Simulation summary

- an extra Mg atom in amorphous Ga2O3, charge +2, mean over cells: HSE06 on r2SCAN geometries (remark: not checked against measurements; a learned potential made the glass; a lower path may be missing) energy barrier to migrate 10 Å from the most stable site 2.83 eV
- an extra Ag atom in porous organosilicate glass (SiCOH) with two methyl groups to three Si, charge +1, mean over cells: HSE06 on r2SCAN geometries (remark: not checked against measurements; the glass is a bond-switching model; a lower path may be missing) energy barrier to migrate 10 Å from the most stable site 0.54 eV
- an extra Ca atom in amorphous In2O3, charge +2, mean over cells: DD-PBE0 on r2SCAN geometries (remark: not checked against measurements; a learned potential made the glass) energy barrier to migrate 10 Å from the most stable site 2.73 eV
- Mg atom dissolved interstitially in amorphous WO3, q = +2, cell-to-cell mean: r²SCAN (remark: not checked against measurements; a learned potential made the glass; a saddle is unconfirmed) energy barrier to migrate 10 Å from the most stable site 2.02 eV
- interstitial Ni atom in organosilicate glass (SiCOH) with 25% CH2 bridges, q = 0, cell-to-cell mean: HSE06 on r2SCAN geometries (remark: not checked against measurements; the glass is a bond-switching model) energy barrier to migrate 10 Å from the most stable site 1.31 eV
- Mg atom dissolved interstitially in amorphous Ta3N5, q = +2, cell-to-cell mean: r²SCAN (remark: not checked against measurements; a learned potential made the glass) energy barrier to migrate 10 Å from the most stable site 3.29 eV
- sp²-bonded a-BN with one extra Rh atom, q = +1, cell-to-cell mean: r²SCAN (remark: not checked against measurements; the glass is a bond-switching model; the guest binds to a flaw of the glass in some cells; a saddle is unconfirmed) energy barrier to migrate 10 Å from the most stable site 2.67 eV
- added Ir atom in a-SiCN:H (H content 21 at.%), q = +1, cell-to-cell mean: PBEsol on r2SCAN geometries (remark: not checked against measurements; the glass is a bond-switching model; a saddle is unconfirmed; the guest binds to a flaw of the glass in some cells; a lower path may be missing) energy barrier to migrate 10 Å from the most stable site 5.56 eV